We ran EV93 on Sr2Pd4AuGa3 (P-4m2) and found that its DOS near EF (about ±0.4 eV) is 0.459 states/eV per atom.
When a neutral Co_Hf center in HfIrCoAl (F-43m) (32 atoms per supercell) is calculated with r²SCAN, the DOS near EF (about ±0.4 eV) is 0.322 states/eV per atom, the electron spin polarization in an energy window around EF is 43.88 %, the total magnetic moment per cell is 13 Bohr magnetons and the maximum local spin moment is 2.339 Bohr magnetons.
We ran SCAN on Hf2ZrC2N (P3m1) and found that its DOS near EF (about ±0.4 eV) is 0.161 states/eV per atom.
When PtInF6 (C2/m) is calculated with SG4 (remark: doubtful: a missing or small moment may come from starting with too little spin, or none), the DOS near EF (about ±0.4 eV) is 0.346 states/eV per atom.
When the CuCN2 (1 0 0) surface (Cmcm) (film thickness 5.9 Å) is calculated with r²SCAN (remark: doubtful: the cells may differ in a second way, such as a distortion that only some of them made, so their differences needn't come from the stated change), the DOS near EF (about ±0.4 eV) is 0.234 states/eV per atom.
When ScAl2Te4 (Imma) is calculated with PBEsol, the DOS near EF (about ±0.4 eV) is 0.383 states/eV per atom.
When a P_Sb center in Au3Sb2 (Ibam) (with 25% phosphorus) is calculated with rev-vdW-DF2, the DOS near EF (about ±0.4 eV) is 0.415 states/eV per atom.
We ran r2SCAN+SOC on a Rh_Nb center in L10 NbIr (with 12.5% rhodium) and found that its DOS near EF (about ±0.4 eV) is 0.757 states/eV per atom.
We ran r²SCAN on Pb substituting for In in Ti6CoIn2 (P-62m) (1 in 6) and found that its DOS near EF (about ±0.4 eV) is 1.129 states/eV per atom.
We ran PBEsol on a Cu_Ge center in WGe2 (I4/mmm) (on 1 of 18 sublattice sites) and found that its DOS near EF (about ±0.4 eV) is 0.324 states/eV per atom.
We ran r²SCAN on Sn substituting for Ti in L12 TiPd3 (Pm-3m) (1 in 8) (remark: doubtful: the average over energy may be far from the value at the Fermi level itself, and can even change the other way) and found that its DOS near EF (about ±0.4 eV) is 0.534 states/eV per atom.
We ran WC on RhIn2S4 (Imma) and found that its DOS near EF (about ±0.4 eV) is 0.254 states/eV per atom.
When Pd5BiSe (P4/mmm) is calculated with LDA, the DOS near EF (about ±0.4 eV) is 0.614 states/eV per atom.
We ran optB88-vdW on a neutral V_Sn center (site 2 of 2) in TaSn4Se10 (P-3m1) (45 atoms per supercell) (remark: doubtful: the cells may differ in a second way, such as a distortion that only some of them made, so their differences needn't come from the stated change) and found that its DOS near EF (about ±0.4 eV) is 0.204 states/eV per atom.
When a S_P center in W2Fe3P (P63/mmc) (on 1 of 6 sublattice sites) is calculated with PBEsol, the DOS near EF (about ±0.4 eV) is 1.233 states/eV per atom, the electron spin polarization in an energy window around EF is -20.07 %, the total magnetic moment per cell is 9.628 Bohr magnetons and the maximum local spin moment is 0.630 Bohr magnetons.
When a neutral Se vacancy (site 1 of 4) in Hf3TaSe8 (P-3m1) (36-atom cell) is calculated with HSE06+D3(BJ), the DOS near EF (about ±0.4 eV) is 0.324 states/eV per atom.